First-principles data

Formula & Symmetry & Functional & Result \\
\hline
P63mc CdS(10-10) on P-421m BaS3(101), fit 2 & - & r2SCAN+rVV10 with HSE06 band edges & valence offset (film less substrate) -0.445 eV; conduction offset (film less substrate) -0.705 eV \\
R-3m CaCN2(01-12) on I4/mmm Rb2CaH4(001) & - & r2SCAN+rVV10 with HSE06 band edges & valence offset (film less substrate) -0.171 eV; conduction offset (film less substrate) 0.256 eV \\
Mg2IrAl2 & P4/nmm & PBEsol & formation energy -0.2 eV/atom \\
calcium telluride (100) (Fm-3m)/osmium diantimonide (110) (Pnnm) & - & r2SCAN+rVV10 with HSE06 band edges & valence offset (film less substrate) 0.153 eV; conduction offset (film less substrate) 1.29 eV \\
yttrium scandate (110) (Pnma)/tin niobate (100) (C2/c) & - & r2SCAN+rVV10 with HSE06 band edges & valence offset (film less substrate) -1.48 eV; conduction offset (film less substrate) 2.34 eV \\
molybdenum disulfide (0001) (P6_3/mmc) on BiGaO3(010) (Pcca) & - & r2SCAN+rVV10 & work of separation 0.228 J/m²; shortest distance across 3.60 Å; interface dipole 0.127 eV \\
potassium chloride (100) (Fm-3m)/cadmium selenide (100) (F-43m) & - & r2SCAN+rVV10 with HSE06 band edges & valence offset (film less substrate) -2.49 eV; conduction offset (film less substrate) 2.71 eV \\
calcium telluride (100) (Fm-3m) on Te2SO7(010) (Pmn2_1) & - & r2SCAN+rVV10 & work of separation 0.292 J/m²; shortest distance across 2.38 Å; interface dipole 0.0869 eV \\